First-principles data

Task: estimate the optB88-vdW result for rhombohedral Mn₂CrGeS₆ [R3] ([0001] axis strained by +4.5%, remaining dimensions unchanged).
Answer: electronic DOS in a window of about ±0.2 eV centered on the Fermi energy 0.594 states/eV per atom, spin polarisation in the vicinity of the Fermi level -62.76 % and maximum local spin moment 2.569 Bohr magnetons

Q: What does r²SCAN+D3(BJ)-ATM+SOC give for monoclinic Sc₄SnSbTe₂ [P2/m] (using the Sc₄SnAsTe₂ cell parameters)?
A: The electronic DOS in a window of about ±0.2 eV centered on the Fermi energy is 0.308 states/eV per atom.

Q: What does DFT (PBEsol) give for hexagonal VCu₃ [P6₃/mmc]?
A: The electronic DOS in a window of about ±0.2 eV centered on the Fermi energy is 0.888 states/eV per atom and the maximum local spin moment is 1.628 Bohr magnetons.

Q: What does BEEF-vdW give for cubic V₃NiN [Pm3̄m]?
A: The electronic DOS in a window of about ±0.2 eV centered on the Fermi energy is 1.005 states/eV per atom, the G_VRH is 91.94 GPa, the polycrystalline Young's modulus (Hill) is 242.6 GPa, the single-crystal elastic constant C11 is 395.9 GPa, the single-crystal elastic constant C12 is 137.8 GPa and the single-crystal elastic constant C44 is 73.07 GPa.

Task: estimate the DFT-LDA result for antiperovskite Sc₃InN [Pm3̄m].
Answer: electronic DOS in a window of about ±0.2 eV centered on the Fermi energy 0.480 states/eV per atom

Task: estimate the v2-sregTM result for orthorhombic LaGaAsBi [C222₁] (under 1 GPa).
Answer: electronic DOS in a window of about ±0.2 eV centered on the Fermi energy 0.077 states/eV per atom

Task: estimate the hybrid DFT (HSE06) result for hexagonal Zr₂Ir₂SnAl [P6̄m2] (using the Zr₂Ir₂GaAl cell parameters).
Answer: electronic DOS in a window of about ±0.2 eV centered on the Fermi energy 0.433 states/eV per atom

Task: estimate the DFT-LDA result for Mg6Pd2AlGa [Pmm2] (-0.5% uniaxial strain along [010]).
Answer: electronic DOS in a window of about ±0.2 eV centered on the Fermi energy 0.366 states/eV per atom

Q: What does OFR2 give for hexagonal ZrNbP₂ [P6̄m2] (under 5 GPa)?
A: The electronic DOS in a window of about ±0.2 eV centered on the Fermi energy is 0.615 states/eV per atom and the average v_F is 3.531 10⁵ m/s.

Task: estimate the r²SCAN+D3(BJ) result for HfSnS2Te2 [P-3m1].
Answer: electronic DOS in a window of about ±0.2 eV centered on the Fermi energy 0.168 states/eV per atom

Task: estimate the hybrid DFT (HSE06) result for tetragonal Pb₃HgTe₄ [P4/mmm] (under 4 GPa) (remark: doubtful: the average over energy may be far from the value at the Fermi level itself, and can even change the other way).
Answer: electronic DOS in a window of about ±0.2 eV centered on the Fermi energy 0.208 states/eV per atom

Q: What does HSEsol give for Co4NiCu [P-6]?
A: The electronic DOS in a window of about ±0.2 eV centered on the Fermi energy is 0.389 states/eV per atom, the spin polarisation in the vicinity of the Fermi level is -42.17 % and the maximum local spin moment is 2.170 Bohr magnetons.

Task: estimate the WC result for cubic TiIrCo₄ [F4̄3m].
Answer: electronic DOS in a window of about ±0.2 eV centered on the Fermi energy 1.251 states/eV per atom, spin polarisation in the vicinity of the Fermi level -57.01 % and maximum local spin moment 1.476 Bohr magnetons

Q: What does rMS-RPBEl give for cubic SrNbS₃ [Pm3̄m]?
A: The electronic DOS in a window of about ±0.2 eV centered on the Fermi energy is 0.282 states/eV per atom.

Task: estimate the BEEF-vdW result for trigonal IrAg₂CuAl₄ [P3m1] (+1.5% equibiaxial strain in (0001)).
Answer: electronic DOS in a window of about ±0.2 eV centered on the Fermi energy 0.251 states/eV per atom, E(ε) − E(0) 5.011 meV/atom and avg. in-plane stress (+ = tension) 3.252 GPa

Task: estimate the DFT-LDA result for orthorhombic TiWMoCo [Imm2].
Answer: electronic DOS in a window of about ±0.2 eV centered on the Fermi energy 1.211 states/eV per atom, average v_F 2.873 10⁵ m/s and maximum local spin moment 0.000 Bohr magnetons